First-principles data

VB₃ [#38]
functional: r²SCAN
elastic constant (C11): 553 GPa
elastic constant (C12): 110 GPa
elastic constant (C13): 100 GPa
elastic constant (C22): 694 GPa
elastic constant (C23): 109 GPa
elastic constant (C33): 706 GPa

Cs2TlMg2Br7 [I4/mmm]
functional: r²SCAN+rVV10 shifted to the HSE06 gap
refractive index at long wavelengths: 1.85
electronic permittivity: 3.42
refractive index at 589 nm: 1.89
birefringence at long wavelengths: 0.001
birefringence at 589 nm: 0.001
Abbe number: 28

Li2CrTc3O8 [R3m]
functional: r²SCAN+U
quadrupole coupling size (Tc): 30.5 MHz
highest NQR line (Tc): 5.02 MHz

Cr3B7O13Br [F-43c]
functional: r²SCAN+U
mean spins with what they induce (Cr): 4 μB

C₁₀H₁₃NO₂S [#2]
functional: r²SCAN+rVV10
distance to the next valence band: 0.19 eV

La₄SiBiSe₂ [#10]
functional: r²SCAN+rVV10
width of hyperbolic range: 0.00 eV
mean interband ε2 from 800 to 2500 nm: 4.3

Pt₂SrSb₂ [#129]
functional: r²SCAN
field gradient Vzz (Sr): 0.53 ×10²¹ V/m²
field gradient's asymmetry (Sr): 0.00
quadrupole coupling size (Sr): 3.90 MHz
highest NQR line (Sr): 0.650 MHz

Al₂Cu₂PtNiHf₂ [#115]
functional: r²SCAN
bulk modulus: 168 GPa

AgRu₂Sc₈ [#44]
functional: r²SCAN
mean Bader charge (Sc): 1.27 e
mean Bader charge (Ru): -3.61 e
mean Bader charge (Ag): -2.91 e

CuYGe₃ [#10]
functional: r²SCAN
unscreened plasma energy of free electrons: 3.23 eV
least unscreened plasma energy over polarisations: 2.07 eV
lowest plasmon: 15.71 eV
plasmonic quality −ε1/ε2 at 633 nm: 0.04
sunlight absorbed by an opaque piece: 40 %
daylight through a 10 nm film: 19 %

RhFe₇ [#229]
functional: r²SCAN
mean Bader basin volume (Fe): 11.6 Å³
mean Bader basin volume (Rh): 16.3 Å³

V2Al3 [P4/m]
functional: r²SCAN
colour CIELAB (L*): 75
colour CIELAB (a*): 2
colour CIELAB (b*): 3
colour CIELAB (C*): 3